Crystal, Symmetry, Case, Method, Remark, Result
diamond cubic Si, Fd-3m, Ce on Si's site, r2SCAN, -, "nearest-neighbour Ce–Si distance, charge state +1 2.73 angstrom; off-centre displacement of the Ce atom at charge +1 1.15 angstrom; nearest-neighbour Ce–Si distance, charge state 0 2.77 angstrom; off-centre displacement of the Ce atom at charge 0 1.09 angstrom; nearest-neighbour Ce–Si distance, charge state -1 2.76 angstrom; off-centre displacement of the Ce atom at charge -1 1.09 angstrom"
the aqueous cleavage of the Hf-N bond of Hf(OH)3-NH2 (a cluster model of the oxidised surface of a nitride of Hf) by HCl, -, "3 further explicit waters, etchant at 1 mol/L, its parts already together, a path on which the metal first binds the new group", ωB97M-V/SMD//B3LYP-D4, "this method missed its lab check; the metal has fewer neighbors than in many solids, so may react far more easily than its film; the metal may hold too few waters; ωB97M-V's barriers on metals are below measured ones", "ΔG‡ component at 25 °C from the electronic energy in vacuum 10.4 kJ/mol; continuum solvation contribution to ΔG‡ at 25 °C 57.0 kJ/mol; ΔZPE‡ at 25 °C -2.7 kJ/mol; ΔH_therm contribution to ΔG‡(25 °C) -0.6 kJ/mol; ΔG‡ − ΔH‡ at 25 °C (entropic term, −TΔS‡) 0.4 kJ/mol"
the gas-phase dissociative electron attachment e⁻ + ZnEt(SMe) → Zn(SMe)⁻ + C2H5, -, -, PBE0-D3(BJ)//ωB97X-D3(BJ), not checked against measurements, thermochemical threshold at 0 K 1.12 eV
samarium-doped tetragonal HfO₂ (space group P42/nmc) with Sm on 12.5% of its cation sites and compensating vacancies on 3.12% of its O sites, -, "σ = 0, single SQS configuration, Hf₂₈Sm₄O₆₂", r2SCAN, "not checked against measurements; the tetragonal cell is distorted, and is tetragonal only on average; nearer to cubic than to tetragonal", smallest pseudocubic lattice constant 5.126 angstrom; intermediate-length cell edge in the pseudocubic setting 5.149 angstrom; longest edge of the pseudocubic cell 5.156 angstrom
InGaZnO₄ with an amorphous structure, -, "Zn atom (bonded to 5 O; 3.42 Å from the defect) at an O vacancy (charge 0; the missing O was bonded to 1 In and 2 Zn; nearest metals Zn at 1.9 Å, In at 1.9 Å, Zn at 2.3 Å, Ga at 2.8 Å and Ga at 3.0 Å)", r2SCAN, "such values missed their lab check; a learned potential made the glass; the sign means little, as η is near 1", C_Q (e²qQ/h) of ⁶⁷Zn 24.2 MHz; quadrupole asymmetry parameter η 0.99
gas-phase reaction Ir(C5Me5)(CO)2 + H2 → IrH(CO)2 + C5Me5H, -, -, transition-state theory on ωB97M(2)//PBE0-D3(BJ), not checked against measurements; the saddle lies below the separated products; oxidative addition wasn't searched, log10 of the pseudo-first-order rate coefficient (s⁻¹) at 200 °C under 100 Pa of the co-reactant -16.9; log10 of the pseudo-first-order rate coefficient (s⁻¹) at 300 °C under 100 Pa of the co-reactant -12.1; log10 of the pseudo-first-order rate coefficient (s⁻¹) at 400 °C under 100 Pa of the co-reactant -9.3
"dissociative electron ionisation of an isolated TaCl₃Br molecule into TaCl₃⁺, atomic bromine and 2 outgoing electrons", -, -, CCSD(T)//ωB97X-D3(BJ), not checked against measurements, thermochemical threshold at 0 K 11.19 eV
polar orthorhombic (Pca21) ZrO₂ with Al on 12.5% of the cation sites and F on 6.25% of the anion sites, -, "σ = 0, single SQS configuration, Zr₂₈Al₄O₆₀F₄", HSE06, not checked against measurements; the polar phase is strongly distorted; a more distorted form of the stress-free polar phase is lower, cell parameter a 5.346 angstrom; cell parameter b 4.995 angstrom; lattice constant c 5.078 angstrom